Crystal	Space group	Case	Theory	Remark	Lowest principal value of the saddle's elastic dipole less the ground state's orientation average (positive if it expands the crystal) [eV]	Middle principal value of the saddle's elastic dipole less the ground state's orientation average (positive if it expands the crystal) [eV]	Highest principal value of the saddle's elastic dipole less the ground state's orientation average (positive if it expands the crystal) [eV]
anatase TiO2	I41/amd	Au migration by the interstitial mechanism, path: the lowest for long-range travel, charge +1	r2SCAN meta-GGA	not checked against measurements	-6.2	2.5	17.1
BN	F-43m	As migration by the interstitial mechanism, path: the lowest for long-range travel, charge -1	r2SCAN meta-GGA	a rival form or path lies close; not checked against measurements	-17.3	-2.7	21.1
C-type Y$_{2}$O$_{3}$	-	oxygen-vacancy-assisted migration of oxygen-site fluorine, path: the lowest for long-range travel, charge +3	r2SCAN meta-GGA	the pair may not be bound; a rival form or path lies close; not checked against measurements	-2.0	3.5	6.7
zinc-blende ZnS	F-43m, No. 216	diffusion of interstitial nitrogen, path: the lowest for long-range travel, charge -1	HSE06 hybrid DFT	a rival form or path lies close; not checked against measurements	-4.0	1.1	4.2
zinc-blende InP	-	diffusion of interstitial gallium, path: the lowest for long-range travel, charge +1	DFT (PBEsol)	the same calculation in r2SCAN missed its lab check	-5.7	4.2	4.2
ZrSiO4	I41/amd	Mo migration by the interstitial mechanism, path: the lowest for long-range travel along one line, charge +2	HSE06 hybrid DFT	the supercell may bias an open shell's anisotropy; not checked against measurements	-3.9	3.5	9.9
zinc-blende BAs	-	diffusion of interstitial platinum, path: the lowest for long-range travel, charge 0	DFT (PBEsol)	not checked against measurements	-6.5	9.2	11.9